Computed values

crystal, space group, case, functional, result
CoAg2Al2, R3m, "(11-20) surface, 5.6 Å film", r2SCAN, density of states within about 0.2 eV of the Fermi level 0.337 states/eV per atom; spin polarisation near the Fermi level -12.89 %; largest spin moment on one atom 1.936 μB
TiCoAl, No. 194, "(10-10) slab, 10.8 Å film", PBEsol, density of states within about 0.2 eV of the Fermi level 0.537 states/eV per atom
Ba3Pd3Cu, No. 12, "(001) slab, 14.9 Å film", HSE06, density of states within about 0.2 eV of the Fermi level 0.275 states/eV per atom
Mg2ZnSi, -, "(010) surface slab, about 8 Å thick (on the ordered crystal's own axes), with Al for the outermost Mg", PBEsol, density of states within about 0.2 eV of the Fermi level 0.398 states/eV per atom
Ba2As, I4/mmm, "(100) surface, 9.8 Å film", PBEsol, density of states within about 0.2 eV of the Fermi level 0.680 states/eV per atom
Ru5Pt2, Immm, "(010) surface, 3.8 Å film", PBEsol, density of states within about 0.2 eV of the Fermi level 1.662 states/eV per atom
AlY, Pm-3m, "(110) surface, 12.6 Å film", PBEsol, density of states within about 0.2 eV of the Fermi level 0.520 states/eV per atom
Sr2Cu3O5, No. 65, -, r2SCAN+D3(BJ), density of states within about 0.2 eV of the Fermi level 0.308 states/eV per atom